First-principles data

With r2SCAN+rVV10, we obtain for I41/amd YSi2(001) on P4/nmm LaSF(001) (remark: this method failed a lab check: work of separation) a W_sep of 0.97 J m-2.
With r2SCAN with HSE06 band edges, we obtain for a Mn3In/amorphous SiO2 gate stack (remark: a learned potential made the glass; doubtful) a hole injection barrier of 4.95 eV.
Calculations on the Yb3Ge5/Ge(110) interface with r2SCAN with HSE06 band edges yield an electron injection barrier of 0.55 eV and a hole injection barrier of 0.10 eV.
Calculations on R-3m LiPb(01-12) on a P21/c As2Se3(010) substrate with r2SCAN+rVV10 yield a shortest film–substrate distance of 2.53 angstrom and an interface dipole barrier of -0.69 eV.
Calculations on the YOF(0001)–CuPd(110) interface with r2SCAN+rVV10 with HSE06 band edges yield an electron injection barrier of 3.54 eV.
With r2SCAN+rVV10 with HSE06 band edges, we obtain for an I-42d CuGaS2(110)/Fd-3m La2Hf2O7(110) heterostructure a valence band offset ΔEv (positive if lower in La2Hf2O7) of 2.18 eV and a conduction band offset ΔEc (positive if lower in La2Hf2O7) of -1.54 eV.
With DFT (r2SCAN), we obtain for the Gd3Si5/Si(111) interface, with S segregation an interfacial energy γ of -0.03 J m-2.
With r2SCAN+rVV10, we obtain for P63/mmc Ti2InN(10-10) on I-42m Cu2CdSnTe4(101) (remark: this method failed a lab check: work of separation) a W_sep of 1.36 J m-2.
With DFT (r2SCAN), we obtain for crystalline Zr3HfN4 on amorphous ZrO2 (remark: a learned potential made the glass; this method failed its lab check) a gate electrode EWF of 3.397 eV.
Calculations on an I4/mmm SrO2(001)/F-43m BP(110) heterostructure with r2SCAN+rVV10 with HSE06 band edges yield a valence band offset ΔEv (positive if lower in BP) of 0.03 eV and a conduction band offset ΔEc (positive if lower in BP) of 2.78 eV.
Calculations on a P41212 SiO2(100)/Pnma P2O5(100) heterostructure with r2SCAN+rVV10 with HSE06 band edges yield a valence band offset ΔEv (positive if lower in P2O5) of -2.41 eV and a conduction band offset ΔEc (positive if lower in P2O5) of -2.46 eV.
With hybrid DFT (HSE06), we obtain for P in place of Ge or Si at the interface of PtSi(110) on Si0.5Ge0.5(111) (1.25×10¹⁴ per cm²) (remark: a lone dopant may differ; an idealized interface; the same calculation in r2SCAN failed its lab check) an energy change on moving the impurity from the main interface site to the Ge site in the bulk of Si0.5Ge0.5 of 1.24 eV, an E(Ge site, Si0.5Ge0.5 atomic layer 3) − E(main interface site) of 0.47 eV, an energy on the Si site in the first atomic layer of PtSi relative to the main interface site of 0.00 eV and an energy change on moving the impurity from the main interface site to the Si site in the bulk of PtSi of 1.99 eV.
Calculations on the GaN/amorphous Al0.6Ca0.4O1.3 interface with r2SCAN with hybrid band edges (remark: a learned potential made the glass) yield a valence band offset ΔEv (positive if lower in Al0.6Ca0.4O1.3) of 1.273 eV.
With r2SCAN+rVV10, we obtain for Immm LiC(011) on P4mm BaTiO3(100) a W_sep of 1.27 J m-2, a shortest film–substrate distance of 1.93 angstrom and an interface dipole barrier of -0.95 eV.
Calculations on Fm-3m ErAs(100) on a Pbcn AlTaO4(010) substrate with r2SCAN+rVV10 yield a shortest film–substrate distance of 2.35 angstrom and an interface dipole barrier of 0.51 eV.
With r2SCAN+rVV10 with HSE06 band edges, we obtain for the CaF2(110)–Pt(001) interface an electron injection barrier of 5.36 eV.
Calculations on the Bi2SeS2 homobilayer with r2SCAN+rVV10 yield a normal stiffness of 38.8 GPa/nm, an in-plane interlayer spring constant per unit area (k∥) of 17.3 GPa/nm and an interlayer gap between outermost atomic planes of 2.747 angstrom.
With r2SCAN with HSE06 band edges, we obtain for the NiGe/6H-SiC(0001) interface (remark: this method failed its lab check) an electron injection barrier of 1.28 eV and a hole injection barrier of 1.63 eV.
Calculations on I-4 ZnAl2Te4(100) on a Fm-3m PbSe(100) substrate with r2SCAN+rVV10 yield a W_sep of 0.23 J m-2, a shortest film–substrate distance of 3.62 angstrom and an interface dipole barrier of -0.17 eV.
Calculations on the HfB2/AlN(10-10) interface with r2SCAN with HSE06 band edges (remark: this method failed its lab check) yield an electron injection barrier of 2.66 eV and a hole injection barrier of 2.95 eV.
With r2SCAN+rVV10, we obtain for the Mg2SiO4(100)–In(101) interface an interfacial distance of 2.31 angstrom.
Calculations on Fm-3m Pt(111) on a Pmc21 InGaN2(010) [wurtzite (10-10)] substrate with r2SCAN+rVV10 yield a shortest film–substrate distance of 2.08 angstrom and an interface dipole barrier of 1.13 eV.
Calculations on I4/mcm Fe2B(001) on a P-421m AgYTe2(001) substrate with r2SCAN+rVV10 yield a shortest film–substrate distance of 2.50 angstrom and an interface dipole barrier of 1.34 eV.
With r2SCAN+rVV10, we obtain for P-3m1 Sb2Te(0001) on an Ibam SiS2(100) substrate a shortest film–substrate distance of 3.76 angstrom and an interface dipole barrier of 0.05 eV.